Compound  Symmetry  Case  Theory  Remark  Result  experiment
In2SeS  #31  (001) biaxial strain, ε∥ = +1.6%, ε⊥ = 0  DFT (PBE)  doubtful  effective mass of electrons 0.50 m_0  -
SrCa3Zn2P4  Amm2  -  DFT (PBEsol)  -  enthalpy of formation -0.83 eV per atom  -
ilmenite TiFeO3  -  (0001) in-plane biaxial strain of -1.2%  DFT (PBE)  -  electronic density of states near the Fermi level (within about 0.2 eV) 0.451 states/eV per atom; near-EF spin polarization -100 %; maximum local spin moment 3.563 μB; energy difference ΔE with respect to the unstrained lattice 3.508 meV atom⁻¹; average in-plane stress (tensile positive) -4.223 GPa  unstrained TiFeO3 (R-3): ordered moment 4 μB (for Fe, approximate, neutron diffraction)
Be4I5Br3  #1  (001) in-plane biaxial strain of -1%  PET-MAD-S 1.6+D3(BJ) (machine-learned potential)  -  average volume per atom 31.2 Å³ per atom  -
Mo2PtNi  #47  -  PET-OMat-S (machine-learned potential)  -  average volume per atom 14.4 Å³ per atom  -
InAl2P2As  #156  shear strain of +3.38% between the [1-100] and [11-20] directions  DFT (LDA)  -  mh* (harmonic average over directions) 0.215 m_0; energy difference ΔE with respect to the unstrained lattice 3.510 meV atom⁻¹; stress in shear 1.489 GPa  -
Ba2PbWO6  #87  -  DFT (PBE)  -  effective mass of electrons 0.65 m_0  -
MgZnW2O8  #3  -  DFT (PBE)  -  average volume per atom 11.4 Å³ per atom  -
InGa3B2N6  P3m1  -  DFT (PBE)  doubtful: it includes the strain energy of another functional's geometry  enthalpy of formation -0.17 eV per atom  -
o-HfO2  #29  -  revPBE  -  theoretical lowest direct band-gap energy E_dir 4.861 eV  HfO2 (phase not stated): smallest direct gap 5.9 eV
MnFePtNi  #47  -  DFT (PBEsol)  -  total magnetic moment per atom 0.00 μB/atom  -
Al3As2Sb  #119  (001) in-plane biaxial strain of +2%  DFT (r2SCAN)  -  average volume per atom 25.5 Å³ per atom  -